First-principles data

| Compound | Symmetry | Theory | Result |
|---|---|---|---|
| tetragonal CdAt₂ | I-42d | HISS | electron effective mass m* 0.22 m_e |
| NbWCu2Rh2 | Imm2 | r²SCAN | lattice constant a 4.715 Å; lattice parameter b 5.163 Å; c-axis lattice parameter 6.931 Å; density ρ 12.00 g/cm³; mean nearest-neighbor separation 2.545 Å |